Formula, System, Theory, Remark, "Site-to-site variation in the centroid shift of the oxygen K-edge absorption spectrum (1σ, 33 sites) [eV]", "Mean O K-edge XAS centroid shift for the 3 sites bonded to 1 Ga and 3 Zn, relative to the same atom in the defect-free structure [eV]", "Mean O K-edge XAS centroid shift for the 5 sites bonded to 2 In and 1 Ga, relative to the same atom in the defect-free structure [eV]", "Shift of the O K-edge absorption centroid relative to the same atom without the defect, mean over the 3 sites bonded to 2 In, 1 Ga and 1 Zn [eV]", "Shift of the O K-edge absorption centroid relative to the same atom without the defect, mean over the 4 sites bonded to 1 In, 1 Ga and 1 Zn [eV]", "Shift of the O K-edge absorption centroid relative to the same atom without the defect, mean over the 4 sites bonded to 1 In, 1 Ga and 2 Zn [eV]"
low-density a-InGaZnO₄ (ρ = 5.53 g/cm³), O atom (of those within 4 Å) whose 1s level changes most at an O vacancy (charge +2), r²SCAN with half a core hole, such values missed their lab check; a learned potential made the glass; some sites include a lasting rearrangement of the glass, 0.25, -0.33, -0.04, -0.31, -0.25, -0.23